Compound, Space group, Case, Method, Density of states within about 0.2 eV of the Fermi level [states/eV per atom]
Ta₂WMn, -, "(100) film, film thickness ~9 Å, {110}-oriented with respect to the parent cubic axes", HSE06, 0.580
Cu₇Al₆(10-11), "R-3m, no. 166", 12.4 Å thick, r2SCAN+D3(BJ), 0.262